DFT results

ordered CdIn1.5Ga0.5O4 (space group R-3m, no. 166) was studied in r2SCAN+D4, where its volume equals 13 Å³ per atom.

Ba3GeO5 (space group P-43m, no. 215) was studied in HSE12, where its calculated band gap equals 4.3 eV.

Within r2SCAN, Be2PN3 (space group Cmc21) is found to have a volume of 8 Å³ per atom.

Within EAM (force field), Co4Pd5 (space group I4/mmm, no. 139) is found to have a bulk modulus of 197 GPa.

ZrHfCN (space group I-4m2, no. 119) was studied in MACE-MPA-0 (machine-learned potential), where its volume equals 12 Å³ per atom.

CoCuIn2 (space group Imm2, no. 44) was studied in PBEsol, where its density of states within about 0.2 eV of the Fermi level equals 0.572 states/eV per atom, its mean Fermi velocity equals 4.400 10⁵ m/s, its spin polarisation near the Fermi level equals 6.88 %, its shear modulus (Hill average) equals 41.00 GPa, its Young's modulus (Hill average) equals 107.3 GPa and its largest spin moment on one atom equals 0.229 μB.

Na2H2ClF3 (space group Pm, no. 6) (+1.5% biaxial strain in the (001) plane) was studied in r2SCAN, where its lowest optical phonon at the zone centre (negative if imaginary) equals 63.34 cm⁻¹.

Within PBEsol, RbAlSe2 (space group R-3m, no. 166) is found to have a static dielectric constant of 12.

Within PBEsol+SOC, LaFe2 (space group Fd-3m, no. 227) is found to have a density of states within about 0.2 eV of the Fermi level of 1.123 states/eV per atom, a largest spin moment on one atom of 1.895 μB and a largest orbital moment on one atom, in size of 0.049 μB.

Within HSE06, Ti3Pb (space group Cmcm, no. 63) is found to have a formation energy of -0.1 eV per atom.

Within SOGGA, TiNi2In (space group Fm-3m) is found to have a density of states within about 0.2 eV of the Fermi level of 0.856 states/eV per atom and a mean Fermi velocity of 2.904 10⁵ m/s.

ε-TaN (space group P-62m, no. 189) was studied in PBEsol, where its calculated band gap equals 0.0 eV. When it is measured, the band gap is 0 eV (ε, hexagonal, a metal, no gap).

LaPd4Pt (space group Cmmm, no. 65) was studied in optB88-vdW (remark: doubtful: it includes the strain energy of another functional's geometry), where its formation energy equals -0.6 eV per atom.

MnFePd (space group I4mm) was studied in EV93 (remark: not the ground state), where its magnetic moment equals 2.3 μB per atom.

Within r2SCAN, BaCN2 (space group R-3m, no. 166) (+1% biaxial strain in the (0001) plane, other dimensions held) is found to have an energy relative to the unstrained cell of 0.938 meV/atom and a mean in-plane stress, positive in tension of 1.011 GPa.

Within HSE06, Ag2ZnSnS3Te (space group Cm) is found to have a volume of 25 Å³ per atom.

Within DD-RSH-CAM, InTaO4 (space group Cmmm, no. 65) (+1.5% biaxial strain in the (001) plane) is found to have a calculated band gap of 5.0 eV.

Within WC, ordered Sn0.5Ge0.5 (space group P-6m2, no. 187) (-3% uniaxial strain along [0001], other dimensions held) is found to have a calculated band gap of 0.0 eV.

Pb2SeTe (space group Pmc21) was studied in PET-OMat-S (machine-learned potential), where its formation energy equals -0.4 eV per atom.

Within LDA, SrPbSSe (space group R3m, no. 160) is found to have a volume of 27 Å³ per atom.

Within LDA, altaite (PbTe) (remark: doubtful) is found to have a mean electronic relative permittivity of 32.48 and a long-wavelength refractive index (mean over directions) of 5.699. When PbTe (Fm-3m) is measured, the electronic permittivity is 33 (approximate value) and the refractive index is 5.7 (infrared).

Within LDA, SiSSe (space group Ima2, no. 46) (remark: doubtful: it relaxed to a cell whose proportions differ from the given one's by over 8%) is found to have a volume of 25 Å³ per atom.

Within r2SCAN, YSc2In2N5 (space group Imm2, no. 44) is found to have a lattice constant a of 3.292 Å, a lattice constant b of 4.673 Å, a lattice constant c of 16.31 Å, a density of 6.336 g/cm³ and a mean distance to the nearest neighbour of 2.279 Å.

Within DD-RSH-CAM, Ba5Sb2OTe (space group P4/mmm, no. 123) (on the lattice of Ba5Sb2OSe) is found to have a calculated band gap of 1.2 eV.

ordered AlAs0.5Sb0.5 (space group P-4m2, no. 115) was studied in HSE06, where its bulk modulus equals 65 GPa.

Within GFN1-xTB (tight binding), AlGa2PAs2 (space group I-4m2, no. 119) is found to have a shear modulus (Hill average) of 31.78 GPa, a Young's modulus (Hill average) of 81.71 GPa, an elastic constant C11 of 112.2 GPa, an elastic constant C12 of 29.67 GPa, an elastic constant C13 of 48.83 GPa and an elastic constant C33 of 92.17 GPa.

Within WC, Zr4NiCu (space group P4/mmm, no. 123) is found to have a calculated band gap of 0.0 eV.

Within rMS-RPBEl, FeMn3B2 (space group Fmm2, no. 42) is found to have a density of states within about 0.2 eV of the Fermi level of 0.926 states/eV per atom.

Within TASK, Te (space group R-3, no. 148) is found to have a calculated band gap of 1.2 eV. When Te (hexagonal, P3121) is measured, the band gap is 0.34 eV.

Within r2SCAN+D3(BJ), CoRh3O8 (space group R-3m) is found to have a formation energy of -0.8 eV per atom.

Hf2TiS5Se (space group Cm) was studied in HSE06+D3(BJ) (remark: doubtful), where its electron effective mass equals 0.58 electron masses.

AlSiP (space group P3m1, no. 156) (-4.5% uniaxial strain along [0001]) was studied in WC, where its volume equals 20 Å³ per atom.